HSE06 run on Ag2HF3 (P-1) finished: theoretical energy gap = 2.5 eV
GW (G0W0@HSE06) run on spinel CoFe2O4 (Fd-3m) finished: theoretical energy gap = 2.4 eV
HSE06 run on Ag3TeF7 (Cmc21) finished: theoretical energy gap = 3.9 eV
HSE06 run on Fr2Mg3H8 (C2/m) finished: theoretical energy gap = 3.3 eV